DFT results

Compound  Space group  System  Functional  Result
GaIn6As2Sb5  Cm  neutral Sb vacancy (site 5 of 5), 42 atoms per supercell  r2SCAN+D3(BJ)  calculated energy gap between occupied and unoccupied states 0.000 eV
ScHfAu4  -  (010) film, about 9 Å thick ({100} on the underlying tetragonal axes), with Ag for the outermost Au  HSE06  calculated band gap 0.00 eV
CaKRbH4  I4mm  (1 0 0) surface, film 8.8 angstroms in thickness  LDA  CBM depth below vacuum 1.14 eV
Mg3S2Se  Cc  (010) surface, 6.1 Å film  SCAN+rVV10  γ_surf 0.72 J m-2